Simulation summary

formula & case & method & remark & C_Q(⁷¹Ga) [MHz] \\
\hline
amorphous InGaZnO4 of low density (5.24 g/cm³) & Ga atom (bonded to 4 O; 3.24 Å from the defect) at an O vacancy holding one H (charge +1; as H on metal; the missing O was bonded to 1 In and 2 Zn; nearest metals Zn at 1.8 Å, In at 2.2 Å, Zn at 2.9 Å, Ga at 3.1 Å and Ga at 3.2 Å) & HSE06 on r²SCAN geometries & such values missed their lab check; a learned potential made the glass & -13.6 \\
Ga2O3 (amorphous) & Ga atom (bonded to 4 O; 3.53 Å from the defect) at an O vacancy (charge +2; the missing O was bonded to 3 Ga; nearest metals Ga at 2.4 Å, Ga at 2.4 Å, Ga at 3.0 Å, Ga at 3.2 Å and Ga at 3.5 Å) & HSE06 on r²SCAN geometries & such values missed their lab check; a learned potential made the glass; includes a lasting rearrangement of the glass & 14.6 \\